r2SCAN run on interstitial H in the HfO2/Ge(001) interface region, 3.9 Å into the Ge from interface 1, the upper (001) face of Ge against HfO2, bonded to 1 Ge at charge +1, bonded to 1 Ge at charge -1 (remark: one site in one model; a metastable level in HSE06; its depth differs with its charge; the same calculation in HSE06 missed its lab check) finished: Fermi energy relative to the Ge VBM at which charge states 0 and -1 are equally stable = 0.06 eV
HSE06 run on a regular Ge-Ge bond with added H near the interface of GeO2 on Ge(001), 1.1 Å into the Ge from interface 1 (remark: one site in one model; a metastable level; the passivant doesn't stay bonded at the defect; the defect moves or rebonds away from this site; includes a wider rearrangement of the stack; this method missed its lab check) finished: Fermi energy relative to the Ge VBM at which charge states +1 and 0 are equally stable = 0.45 eV, Fermi energy relative to the Ge VBM at which charge states 0 and -1 are equally stable = 0.07 eV